Calculated properties

r2SCAN predicts that La₂Pt₆AlGe in C2/m has a states at Fermi level with spin-orbit coupling of 0.35 per eV per atom.

r2SCAN gives CaAg₂Ge₂ in I4/mmm a field gradient Vzz (Ca) of 0.83 ×10²¹ V/m², a field gradient's asymmetry (Ca) of 0.00, a quadrupole coupling size (Ca) of 0.816 MHz, a highest NQR line (Ca) of 0.175 MHz, a field gradient Vzz (Ag) of -1.24 ×10²¹ V/m² and a field gradient's asymmetry (Ag) of 0.00.

HSE06 predicts that TlSbCl₆ in C2/c has a calculated least direct gap of 3.48 eV, a calculated band gap with spin-orbit coupling of 3.41 eV and a calculated least direct gap with spin-orbit coupling of 3.48 eV.

r²SCAN+U gives Cr₃B₇O₁₃Cl in F4̄3c a mean electron effective mass of 31.00 electron masses.